rhombohedral Y8Sb4AsSe3 (R-3m) by r2SCAN+rVV10 → mean atoms-in-molecules (AIM) basin volume for Y 16.4 Å³, mean atoms-in-molecules (AIM) basin volume for Sb 40.1 Å³, mean atoms-in-molecules (AIM) basin volume for As 34.9 Å³, mean atoms-in-molecules (AIM) basin volume for Se 33.3 Å³
cubic Dy4RhCd (F-43m) by r2SCAN → mean atoms-in-molecules (AIM) basin volume for Dy 22.7 Å³, mean atoms-in-molecules (AIM) basin volume for Rh 31.2 Å³, mean atoms-in-molecules (AIM) basin volume for Cd 31.9 Å³
hexagonal GdInO3 by r2SCAN → mean atoms-in-molecules (AIM) basin volume for Gd 14.5 Å³, mean atoms-in-molecules (AIM) basin volume for In 13.7 Å³, mean atoms-in-molecules (AIM) basin volume for O 14.6 Å³
tetragonal LaNiPdSnAs (P4/nmm) by r2SCAN → mean atoms-in-molecules (AIM) basin volume for La 21.8 Å³, mean atoms-in-molecules (AIM) basin volume for Ni 13.9 Å³, mean atoms-in-molecules (AIM) basin volume for Pd 21.3 Å³, mean atoms-in-molecules (AIM) basin volume for Sn 22.7 Å³, mean atoms-in-molecules (AIM) basin volume for As 19.7 Å³
orthorhombic Ca3Rh2Ge2 (Pbcm) by r2SCAN → mean atoms-in-molecules (AIM) basin volume for Ca 14.4 Å³, mean atoms-in-molecules (AIM) basin volume for Rh 26.2 Å³, mean atoms-in-molecules (AIM) basin volume for Ge 27.3 Å³
TiCrP (P-62m) by r2SCAN → mean atoms-in-molecules (AIM) basin volume for Ti 9.4 Å³, mean atoms-in-molecules (AIM) basin volume for Cr 11.4 Å³, mean atoms-in-molecules (AIM) basin volume for P 17.2 Å³
tetragonal TiW2Ir9 (P4/mmm) by r2SCAN → mean atoms-in-molecules (AIM) basin volume for Ti 8.5 Å³, mean atoms-in-molecules (AIM) basin volume for W 11.9 Å³, mean atoms-in-molecules (AIM) basin volume for Ir 15.7 Å³
Pr6Fe13Zn (I4/mcm) by r2SCAN → mean atoms-in-molecules (AIM) basin volume for Pr 25.9 Å³, mean atoms-in-molecules (AIM) basin volume for Fe 15.0 Å³, mean atoms-in-molecules (AIM) basin volume for Zn 32.3 Å³
BaPtSb (P63/mmc) by r2SCAN+rVV10 → mean atoms-in-molecules (AIM) basin volume for Ba 27.2 Å³, mean atoms-in-molecules (AIM) basin volume for Pt 30.3 Å³, mean atoms-in-molecules (AIM) basin volume for Sb 30.5 Å³
monoclinic CaMn2SbO4 (C2/c) by r2SCAN+U → mean atoms-in-molecules (AIM) basin volume for Ca 11.5 Å³, mean atoms-in-molecules (AIM) basin volume for Mn 10.7 Å³, mean atoms-in-molecules (AIM) basin volume for Sb 20.0 Å³, mean atoms-in-molecules (AIM) basin volume for O 13.6 Å³
monoclinic K3CuPd2F9 (C2/m) by r2SCAN+U → mean atoms-in-molecules (AIM) basin volume for K 19.0 Å³, mean atoms-in-molecules (AIM) basin volume for Cu 8.5 Å³, mean atoms-in-molecules (AIM) basin volume for Pd 14.0 Å³, mean atoms-in-molecules (AIM) basin volume for F 14.0 Å³
trigonal CsNaZrCl6 (P-31c) by r2SCAN+rVV10 → mean atoms-in-molecules (AIM) basin volume for Cs 39.1 Å³, mean atoms-in-molecules (AIM) basin volume for Na 9.0 Å³, mean atoms-in-molecules (AIM) basin volume for Zr 11.6 Å³, mean atoms-in-molecules (AIM) basin volume for Cl 34.9 Å³